DFT results

Task: estimate the HSE result for Lu2Ni2In [P4/mbm] (r2SCAN structure).
Answer: ballistic conductance per unit area across the (001) plane 0.437 ×10¹⁵ S/m², ballistic conductance per unit area across the (100) plane 0.304 ×10¹⁵ S/m², ballistic conductance per unit area across the (110) plane 0.304 ×10¹⁵ S/m², ballistic conductance per unit area across the (101) plane 0.440 ×10¹⁵ S/m² and ballistic conductance per unit area across the (111) plane 0.435 ×10¹⁵ S/m²

Q: What does r2SCAN+rVV10 give for SiH3 adsorbate on the clean (0001) surface of ruthenium (molecular adsorption, coverage 0.99 nm⁻²) (remark: at best metastable, as a reacted form is lower in r2SCAN+rVV10)?
A: The shortest adsorbate–surface Si–Ru distance is 2.41 angstrom, the shortest adsorbate–surface H–Ru distance is 1.72 angstrom and the largest adsorption-induced change in Si-H bond length is 0.245 angstrom.

Task: estimate the B2GP-PLYP-D3(BJ)//ωB97X-D3(BJ) result for gas-phase NbO2 fragmenting into NbO and atomic oxygen (remark: not checked against measurements).
Answer: bond cleavage energy at 0 K 6.74 eV

Task: estimate the r2SCAN-D4//ωB97X-D3(BJ) result for the gas-phase dissociation Al(C5Me5) → Al + C5Me5 (remark: not checked against measurements).
Answer: bond cleavage energy at 0 K 3.65 eV

Q: What does RPBE on rescaled r2SCAN geometries give for a free-standing 1.19 nm thick (101) film of MoSi2 [I4/mmm] (12 atomic layers, both faces Si-terminated and cut 0.99 Å above the next Mo layer) (remark: not checked against measurements)?
A: The energy ΔE above the bulk crystalline phase (T = 0 K) is 0.294 eV atom⁻¹ and the surface excess energy based on nominal area at 0 K is 2.05 J/m2.

Q: What does rev-vdW-DF2 give for layer of N adatoms on the (100) surface of CoSi with mixed Co-Si termination (A = 1.17 nm²) (remark: not checked against measurements; lies above a mixture of thinner and denser layers in rev-vdW-DF2)?
A: The mean formation energy per adsorbate at 5.1 per nm², against N2(g) is 0.11 eV.

Task: estimate the r2SCAN+rVV10//rev-vdW-DF2 result for the reaction of adsorbed AlI with adsorbed H to form adsorbed Al and adsorbed HI on Mo(321) (remark: this method puts whole depositions too far uphill).
Answer: ΔE_rxn (species adsorbed separately) 2.36 eV

Q: What does r2SCAN+rVV10 give for the polar Pca2₁ phase of Hf0.5Zr0.5O2 with 6.25 cat.% Y and compensating vacancies on 1.56% of O sites ((001)-oriented film at +2% epitaxial strain, biaxial, one Hf15Zr15Y2O63 special quasirandom structure, uniform switching through the t-phase) (remark: the tetragonal structure is no minimum here, so the path may pass by others)?
A: The transition-state cell volume normalized per cation site is 34.93 Å³ and the calculated band gap E_g (at the transition state) is 4.20 eV.

Q: What does LDA give for wurtzite GaN alloyed with Li and Si at 8.33% and 16.7% of the cation sites, respectively (unstressed single-domain crystal, disorder represented by a single Ga36Si8Li4N48 quasirandom cell) (remark: not checked against measurements)?
A: The elastic constant C11 is 346 GPa, the elastic constant C12 is 127 GPa, the elastic constant C13 is 94 GPa, the elastic constant C33 is 387 GPa and the elastic constant C44 is 94 GPa.

Q: What does ωB97M-V without VV10//ωB97X-D3(BJ) give for gaseous Mo(OMe) (name: methoxomolybdenum) (remark: not checked against measurements)?
A: The average static electronic dipole polarizability is 12.4 Å³.

Q: What does r²SCAN give for interstitial As in alpha-Al2O3 [R-3c] (charge +3)?
A: The separation between the arsenic atom and each of its 3 nearest oxygen atoms is 1.76 angstrom, the longitudinal force constant Φ_L(As–O) for the 3 O atoms nearest to As is 21.4 eV/Å², the minimum arsenic–aluminum separation r_min is 2.32 angstrom and the bond-stretching force constant k between As and its nearest Al neighbor is 12.8 eV/Å².

Q: What does HSE06 on r2SCAN geometries give for an O atom (bonded to 1 In and 2 Ga; 3.03 Å from the defect) at interstitial H (charge +1; as a hydroxyl; nearest metals In at 2.6 Å, In at 2.6 Å, In at 3.0 Å, Ga at 3.2 Å and In at 3.8 Å) in amorphous In-Ga-Zn oxide (In:Ga:Zn = 3:1:1) (remark: such values missed their lab check; a learned potential made the glass)?
A: The ¹⁷O quadrupole coupling constant (C_Q) is 5.08 MHz.

Q: What does r2SCAN+rVV10 give for Ru adatom on pristine freestanding monolayer h-BN (adsorption geometry, 72-atom sheet under periodic boundary conditions)?
A: The E_HOMO vs. vacuum level on the side with the atom is -4.10 eV and the bottom empty electronic level, measured from the vacuum level on the side where the atom sits is -2.73 eV.

Q: What does r²SCAN give for the (0001) I1 intrinsic stacking fault in Zr [P6_3/mmc] (ε_⊥ = +3% (tension positive), energies as enthalpies at the resulting constant normal stress) (remark: rough)?
A: The excess volume per unit fault area, ΔV/A is 0.04 angstrom.

Task: estimate the r2SCAN+rVV10 in VASP result for HCOOH adsorbed on bare cubic TaN(100), distorted (coverage 0.65 per nm², intact) (remark: this method missed its lab check; the thin slab distorts; the surface is metastable, as it has a lower form; at best metastable, as a reacted form is lower in r2SCAN+rVV10).
Answer: adsorption energy, negative when adsorption is favourable -1.90 eV

Task: estimate the rev-vdW-DF2 result for the band of the Ge-Si stretch of SiH bonded to two Cl and Ge (mixed with the skeletal bend at SiH bonded to two Cl and Ge; one mode per cell) at the reacting site after the step SiH2Cl2(g) → SiHCl2* + H* (at two bonded surface atoms (bare Ge and bare Ge)) on otherwise H-covered Si(110) (1.3 nm² cell) (remark: the product may have lower forms).
Answer: mean bond distance of the stretching bonds 2.415 angstrom

Q: What does HISS give for O vacancy with 2 added H atoms near the amorphous Al2O3/amorphous InGa3Zn2O8 interface (5.2 Å deep in a-Al2O3, measured from interface 1) (remark: one site in one model; the passivant doesn't stay bonded at the defect; the same calculation in HSE06 missed its lab check)?
A: The defect level (+4/+2) above E_V of a-InGa3Zn2O8 is 2.90 eV.

Task: estimate the r2SCAN ΔSCF result for an O atom (of a hydroxyl; neighbours In at 2.14 Å (which has 6 O), In at 2.20 Å (6 O); H at 0.983 Å; 0.98 Å from the defect) at interstitial H (charge -1; as a hydroxyl; nearest metals Zn at 2.5 Å, In at 2.5 Å, In at 2.5 Å, In at 2.7 Å and Zn at 2.9 Å) in amorphous In-Ga-Zn oxide (In:Ga:Zn = 4:2:3) (remark: a learned potential made the glass; it may ionize in a larger cell; metals trap two of the electrons, and in HSE06 such forms are almost never as stable as charge +1; without the cell's charged background, about 0.2 eV higher per unit of positive charge).
Answer: O 1s BE shift vs. mean O BE of the defect-free film 1.15 eV

Q: What does PBEsol ΔSCF on r2SCAN+rVV10 geometries give for an N atom (bonded to 3 C, and to Si of the surface) of intact adsorbed NMe3 on clean CoSi2(111) with the surface stacking sequence Si/Co/Si (surface coverage 0.91 nm⁻²) (remark: its lab check passed, but had no case like this)?
A: The binding energy E_b of the nitrogen 1s level with respect to the Fermi energy after calibration to one experimental line is 400.75 eV.

Task: estimate the HSE06-D3(BJ)//r2SCAN+rVV10 result for the reaction Ga(PMe3)* + 3 F* → Ga vacancy + GaF3(PMe3)(g) at a top Ga atom (originally bonded to 3 F and 2 O) on fluorinated β-Ga2O3(010), θ(F) = 11.6 nm⁻² (cell area 1.37 nm²) (remark: not checked against measurements; the surface is metastable, as it has a lower form).
Answer: E_des(etch product) 5.10 eV

Task: estimate the HSE06 on r2SCAN geometries result for an O atom (bonded to 2 In and 1 Ga; 2.72 Å from the defect) at interstitial H (charge -1; as H on metal; nearest metals In at 1.8 Å, Ga at 2.1 Å, Ga at 3.1 Å, Ga at 3.4 Å and Ga at 3.7 Å) in amorphous InGaO_x (In/Ga = 1/2) (remark: such values missed their lab check; a learned potential made the glass; usually not the lowest form at this charge).
Answer: ¹⁷O quadrupole coupling constant (C_Q) 7.07 MHz

Q: What does HSE06-D3(BJ)//r2SCAN+rVV10 give for the reaction O-H* + Hf(NEtMe)4 → O-Hf(NEtMe)3* + HNEtMe (Hf(NEtMe)4 = tetrakis(ethylmethylamido)hafnium) at a full inhibitor layer of trimethoxy(propyl)silane (bound by Si(nPr)(OMe)3 + H* → SiC5H13O2* + CH4O; 2.5 per nm²), less one molecule per cell, on amorphous HfO2 with 6.7 OH per nm² (1.19 nm² cell) (remark: not checked against measurements; crowded by its periodic images; one patch of a glass that a learned potential made)?
A: The activation barrier relative to the adsorbed state is 1.44 eV.

Task: estimate the RPBE//rev-vdW-DF2 result for an adlayer of CH3 on the Si-terminated (10-12) surface of NbSi2 (A = 1.53 nm²) (remark: not checked against measurements; the surface itself rearranges; may be far too high, as forms that rebuild the surface were set aside).
Answer: mean adsorption energy per adsorbate at 9.8 per nm² (negative values mean binding) -1.43 eV

Task: estimate the r²SCAN result for a substitutional nickel impurity at the lanthanum site in hexagonal La2O3.
Answer: unpaired-spin count for q = +3 2, unpaired-spin count for q = 0 1, unpaired-spin count for q = -1 2, unpaired-spin count for q = -2 1, unpaired-spin count for q = -3 0.0 and Ni local moment for q = +3 (PAW sphere) 1.05 Bohr magnetons